Simulation summary

Q: What does optB86b-vdW on r²SCAN geometries give for solute Zn atoms in palladium silicide (Pd₂Si) (P-62m) (rich limits from the elemental reference phases or the onset of spontaneous vacancy formation, neglecting secondary compound phases) (remark: the same calculation in r2SCAN missed its lab check)?
A: The Pd-rich equilibrium activation enthalpy of diffusion via V_Pd, with its most stable site as the zero of energy is 4.94 eV and the equilibrium Ea for Pd-vacancy-assisted diffusion from the ground-state site, Si-rich is 1.67 eV.

Q: What does r²SCAN on HSE06 geometries give for a substitutional germanium impurity at the aluminum site adjacent to a substitutional magnesium impurity at the aluminum site in alpha-alumina (charge +1, spin 1/2, about C1 symmetry, nucleus: Mg with 6 O at 1.93 to 2.11 Å, part of the defect, 2.01 Å from the atom with the most spin) (remark: HSE06, which gave the structure, may spread the hole too far; the isotropic part lacks core polarization)?
A: The A_iso(²⁵Mg) is 2.18 MHz and the axial component b of the ²⁵Mg hyperfine tensor (A∥ = A_iso + 2b) is -0.40 MHz.

Q: What does RPBE//rev-vdW-DF2 give for the elementary step HCN* → CH* + N* on the Si-terminated (10-12) surface of NbSi₂ at a preadsorbed Si coverage of 3.9 nm⁻² (supercell area of 1.53 nm²) (remark: not checked against measurements; the surface itself rearranges; an adsorbed state may be short-lived; the search may have missed a lower arrangement of the layer)?
A: The energy change of the surface reaction, each species adsorbed on its own is -1.07 eV.

Q: What does r²SCAN give for a Zn atom (neighbours O at 1.86, 1.96 and 2.04 Å; nearest metal Ga at 2.76 Å; 2.26 Å from the defect) at an O vacancy with one H 2.6 Å away (charge 0; as H on metal; the missing O was bonded to 1 Ga and 3 Zn; the metals nearest to the vacant site are Ga at 2.0 Å, Zn at 2.3 Å, Zn at 2.6 Å, Zn at 2.8 Å and Zn at 3.3 Å) in a-InGaZnO₄ (low density, 5.53 g/cc) (remark: not checked against measurements; a learned potential made the glass; the structure isn't a minimum in HSE06; it may ionize in a larger cell; the isotropic part lacks core polarization; this form is never the stable one in HSE06)?
A: The isotropic value of the ⁶⁷Zn hyperfine A tensor is 137 MHz, the smallest-magnitude principal value of the ⁶⁷Zn hyperfine tensor is 132 MHz, the ⁶⁷Zn hyperfine principal value (intermediate in magnitude) is 133 MHz and the ⁶⁷Zn hyperfine principal value (largest in magnitude) is 147 MHz.

Task: estimate the RPBE on rescaled r²SCAN geometries result for a freestanding 0.75 nm (101) film of copper dialuminide (CuAl₂) (I4/mcm) (12 atomic layers thick, terminated on each side by Al 0.34 Å above the next Cu plane before relaxation, ordered top-side O adsorption at 4.3×10¹⁴ atoms/cm²).
Answer: DOS at EF per conductor atom 0.264 states/(eV atom)

Q: What does r²SCAN give for a Ga atom (bonded to 5 O; 2.37 Å from the defect) at interstitial H (charge -1; as a hydroxyl; nearest metals Ga at 2.4 Å, Ga at 2.5 Å, Ga at 2.7 Å, Ga at 3.3 Å and Ga at 3.3 Å) in Ga₂O₃ (amorphous) (remark: not checked against measurements; a learned potential made the glass; metals trap two of the electrons; includes a lasting rearrangement of the glass; without the cell's charged background, about 0.2 eV higher per unit of positive charge; with the core hole its sign may differ)?
A: The Ga 1s BE shift (initial state only) vs. mean Ga BE of the defect-free film is -0.15 eV and the initial-state Ga 1s core-level binding energy shift relative to the same atom in the defect-free structure is -0.44 eV.

Task: estimate the r²SCAN+rVV10//rev-vdW-DF2 result for the reaction Si2H6* → 2 SiH3* on Si-terminated Mo3Si(110) precovered with 3.7 PF3 per nm² (1.35 nm² cell) (remark: not checked against measurements; the layer rearranges into a higher form than its reference, and a lower one may exist).
Answer: energy change of the surface reaction, each species adsorbed on its own -0.60 eV

Task: estimate the r²SCAN+rVV10//rev-vdW-DF2 result for Ni(EtCp)2 adsorbed on Al/Ni-terminated NiAl(110) precovered with 21.9 Ni per nm² (supercell area of 1.64 nm²) (remark: the same calculation in rev-vdW-DF2 missed its lab check on clean surfaces; may include the slab's own magnetism; the program warned about an electronic state).
Answer: Ead (negative = bound) -2.18 eV

Task: estimate the LAK with a full core hole on r²SCAN geometries result for an O atom (neighbours Ga at 1.89 Å (which has 4 O), Ga at 1.98 Å (4 O), Ga at 1.98 Å (4 O), In at 2.57 Å (5 O); 2.51 Å from the defect) at an O vacancy (charge +2; the missing O was bonded to 2 In and 1 Ga; nearest metals Ga at 2.2 Å, In at 2.5 Å, In at 2.6 Å, Ga at 3.1 Å and In at 3.4 Å) in amorphous oxide with a metal composition of In:Ga:Zn = 1:4:1 (convolved with a 1 eV broadening function, energies calibrated on the observed peak of ZnO) (remark: not checked against measurements; a learned potential made the glass).
Answer: O K-edge XANES peak height (absolute cross section, peak 1 of 2) 1.29 Mb and O K-edge XAS peak cross-section (peak 2 of 2) 1.10 Mb

Q: What does rev-vdW-DF2 give for the reaction CH3CH(CH3)OH* → CH3C(CH3)OH* + H* on Ir(111) precovered with 1.9 (MeCp) per nm² (1.61 nm² cell) (remark: this method missed its lab check on clean surfaces' barriers; it binds differently on the clean surface; the clean surface's cell may differ in width)?
A: The transition-state energy relative to that on the clean surface, both referenced to the gas phase is 0.15 eV.

Task: estimate the DD-r²SCAN result for a substitutional bismuth impurity at the yttrium site in C-type yttrium oxide (Y site with O coordination number 6 and average bond distance 2.28 Å, supercell moment 1 μB for charge -3, 0 μB for charge -4) (remark: one charge is never the lowest (negative U); it has rearranged away from the named sites; the same atoms are lower as another defect).
Answer: (4-/3-) charge transition level above the VBM 5.94 eV and (4-/3-) charge transition level below the CBM 0.87 eV

Q: What does r²SCAN ΔSCF on r²SCAN+rVV10 geometries give for an N atom (in C9H17N2O3Zr; bonded to 2 C and Zr; accepting an H bond from O; one of 2 alike) of the adsorbed product of the step O-Zr(C5H5)(NMe2)2* + O3 → O-Zr(C5H5)(NMe2)(NMeCH2-OOOH)* (earlier: ZrCp(NMe2)3 binds at O-H and loses NMe2 as HNMe2) on OH-terminated α-cristobalite SiO₂(101) bearing 4.9 single Si–OH groups per square nanometer (adsorbate coverage of 0.61 per nm²) (remark: not checked against measurements; the product may have lower forms)?
A: The shift in N 1s binding energy from N bonded to 2 C and Zr in gas-phase ZrCp(NMe2)3 (mean over 3 atoms) is 0.78 eV, the initial-state part of the N 1s shift (relative to N bonded to 2 C and Zr in gaseous ZrCp(NMe2)3, a mean over 3 such atoms) is 1.25 eV and the final-state (screening) part of the N 1s shift (relative to N bonded to 2 C and Zr in gaseous ZrCp(NMe2)3, a mean over 3 such atoms) is -0.47 eV.

Task: estimate the HSE06 ΔSCF on r²SCAN+rVV10 geometries result for a surface Hf atom (bonded to 7 O; 1.4 Å below the adsorbate-free surface's top heavy atom) beside reacted XeF2 (split into Xe (with no bond to the surface) and 2 × F (on Hf)) on HfO₂(001) (monoclinic, hydroxylated, bridging OH at 7.6 nm⁻²) (adsorbate coverage of 0.95 per nm²) (remark: its lab check passed, but had no case like this; its calibration, in a metal, may not carry over; other products may be lower; less sure for a transition metal in a compound).
Answer: Hf 4f7/2 core-level binding energy (CLBE, from the surface's pre-adsorption vacuum level, aligned to one measured peak) 21.12 eV

Q: What does rev-vdW-DF2 give for IrF6 adsorbed on Al/Ir-terminated IrAl(110) precovered with 9.8 F per nm² (1.02 nm² cell) (remark: the surface itself rearranges; an adsorbed state may be short-lived; it may split as it lands; the layer has a lower arrangement that the search missed; the search may have missed a lower arrangement of the layer; may include a further rebuilding of the surface)?
A: The d_min(Ir–Al), adsorbate Ir to surface Al is 2.99 Å, the shortest Ir_ads–Ir_surf distance is 3.02 Å, the d_min(F–Al), adsorbate F to surface Al is 1.75 Å and the largest Ir-F bond length inside the adsorbate is 2.27 Å.

Task: estimate the r²SCAN on HSE06 geometries result for a substitutional palladium impurity at the zinc site in B4 zinc oxide (charge +1, spin 3/2, about C3v symmetry, nucleus: Zn with 4 O at 1.95 to 2.01 Å, 3.3 Å from the atom with the most spin, mean of 6 alike).
Answer: zinc-67 nuclear quadrupole coupling constant (NQCC) 10.1 MHz and integrated spin magnetization in the atom's Voronoi volume 0.009 electrons

Q: What does ωB97M-V/C-PCM//B3LYP-D4 give for the Si-O bond-breaking step in wet etching of Sn silicate by aqueous HF₂⁻ (cluster model SiF₃-OSn(OH)₃) (+3 explicit H2O, 1 M etchant, associative route, 2nd alternative to the lowest route found) (remark: this method missed its lab check; the metal has fewer neighbors than in many solids, so may react far more easily than its film; the metal may hold too few waters; forms with a further bridge, which can be much lower, were left out)?
A: The activation free energy at 25 °C (largest rise from the reactants or any earlier minimum) is 45.8 kJ mol⁻¹.